Cd3Hg3S2Se4 (space group P3m1) by PET-OMat-S (machine-learned potential) -> lowest optical phonon frequency at Γ (imaginary shown as negative) 17.80 1/cm
LaPtSi (space group I4_1md), -1.5% (001) biaxial strain, out-of-plane dimension fixed by DFT-HSE06 -> lowest optical phonon frequency at Γ (imaginary shown as negative) 70.27 1/cm
RhPd5 (space group P4/mmm), (100) plane strained biaxially by -3% by DFT-HSE06 -> lowest optical phonon frequency at Γ (imaginary shown as negative) 67.63 1/cm
HgAl2 (space group Fm-3m), same cell size and shape as AuAl2 by DFT-HSE06 -> lowest optical phonon frequency at Γ (imaginary shown as negative) 251.0 1/cm
Sn4Se3S (space group Cm) by DFT-r2SCAN -> lowest optical phonon frequency at Γ (imaginary shown as negative) 16.55 1/cm
NaHf2N3 (space group P-3m1), (0001) plane strained biaxially by -0.5% by DFT-PBEsol -> lowest optical phonon frequency at Γ (imaginary shown as negative) 72.74 1/cm
MgYZn2Pb (space group I-4m2) by DFT-r2SCAN -> lowest optical phonon frequency at Γ (imaginary shown as negative) 67.10 1/cm
InGaAl2P2Sb2 (space group P2), (001) plane strained biaxially by +2.4% by PET-OMat-S (machine-learned potential) -> lowest optical phonon frequency at Γ (imaginary shown as negative) 56.61 1/cm
Ca2PdZn2 (space group Immm) by DFT-PBEsol -> lowest optical phonon frequency at Γ (imaginary shown as negative) 73.44 1/cm, electron-phonon coupling strength λ 0.372, electron mean free path λ (300 K) 7.584 nm
BaMgCu2P2 (space group P-3m1) by DFT-PBEsol -> lowest optical phonon frequency at Γ (imaginary shown as negative) 77.69 1/cm
Mg8Cu2AlZn (space group P422), -1% uniaxial strain along [001] by SevenNet-l3i5 (machine-learned potential) -> lowest optical phonon frequency at Γ (imaginary shown as negative) 90.16 1/cm
TiNiCuAl (space group F-43m), at 4 GPa by EAM (force field) -> lowest optical phonon frequency at Γ (imaginary shown as negative) 175.8 1/cm
BaMgAl (space group I4/mmm), +2% uniaxial strain along [110] by DFT-PBEsol -> lowest optical phonon frequency at Γ (imaginary shown as negative) 66.19 1/cm
Co4Mn3Fe (space group Im-3m) by SevenNet-l3i5 (machine-learned potential) -> lowest optical phonon frequency at Γ (imaginary shown as negative) -109.5 1/cm
Cd2Hg2ZnSe5 (space group Cm) by DFT-PBEsol -> lowest optical phonon frequency at Γ (imaginary shown as negative) 22.70 1/cm
YAgZrS4 (space group Imma) by PET-OMAD-S+D3(BJ) (machine-learned potential) -> lowest optical phonon frequency at Γ (imaginary shown as negative) 40.40 1/cm, mean phonon thermal conductivity κ_ph at a temperature of 300 K 1.634 W m⁻¹ K⁻¹, orientation-averaged phonon thermal conductivity at 300 K for isotopically pure material 1.639 W m⁻¹ K⁻¹
Rb2CdZrO4 (space group I-4) by MACE-MPA-0 (machine-learned potential) -> lowest optical phonon frequency at Γ (imaginary shown as negative) 46.37 1/cm
HfTi4S4Se6 (space group P3m1), -3.6% [1-100] uniaxial strain by rVV10 -> lowest optical phonon frequency at Γ (imaginary shown as negative) 14.65 1/cm
Ba2ZnO2Br2 (space group C2/m) by r2SCAN+D3(BJ)-ATM -> lowest optical phonon frequency at Γ (imaginary shown as negative) 63.58 1/cm, ε_∞ (isotropic average) 3.555, isotropically averaged refractive index n(λ → ∞) 1.885
NaCaLaCl6 (space group P3) by DFT-HSE06 -> lowest optical phonon frequency at Γ (imaginary shown as negative) 63.28 1/cm
Sr3V2O8 (space group R-3m) by DFT-r2SCAN -> lowest optical phonon frequency at Γ (imaginary shown as negative) -68.66 1/cm, ε_∞ (isotropic average) 3.590, isotropically averaged refractive index n(λ → ∞) 1.895, birefringence (n_e − n_o) 0.012
Pt2Mo-type VNi2 (space group Immm), +1% uniaxial strain along [001] by DFT-r2SCAN -> lowest optical phonon frequency at Γ (imaginary shown as negative) 191.7 1/cm
tetradymite-type Bi2Te2Se, shear strain of +3.6% between the [11-20] and [1-100] directions by HSE06+D3(BJ) -> lowest optical phonon frequency at Γ (imaginary shown as negative) 39.89 1/cm
KCuH2 (space group C2/m) by DFT-PBEsol -> lowest optical phonon frequency at Γ (imaginary shown as negative) 63.52 1/cm
CoAg2Cu (space group P4/mmm) by DFT-r2SCAN -> lowest optical phonon frequency at Γ (imaginary shown as negative) 85.95 1/cm
GeSe (space group Cmcm) by vdW-DF-C09 -> lowest optical phonon frequency at Γ (imaginary shown as negative) 38.52 1/cm
MgAgAl4 (space group C2/m) by DFT-HSE06 -> lowest optical phonon frequency at Γ (imaginary shown as negative) 78.17 1/cm
MnCo4Ga3 (space group R-3m), (0001) plane strained biaxially by -3.6% by SevenNet-0 (machine-learned potential) -> lowest optical phonon frequency at Γ (imaginary shown as negative) 124.8 1/cm
ZrCu2Ni2Ga (space group Imm2), +1% biaxial strain in the (001) plane by PET-OMat-S (machine-learned potential) -> lowest optical phonon frequency at Γ (imaginary shown as negative) 56.19 1/cm
Hg2Zn3S5 (space group R3m), +2% [11-20] uniaxial strain by Stillinger-Weber (force field) -> lowest optical phonon frequency at Γ (imaginary shown as negative) 33.79 1/cm
BaPd (space group P6_3/mmc) by DFT-HSE06 -> lowest optical phonon frequency at Γ (imaginary shown as negative) 55.84 1/cm
NaCu2VSe4 (space group P-42m) by DFT-PBEsol -> lowest optical phonon frequency at Γ (imaginary shown as negative) 61.49 1/cm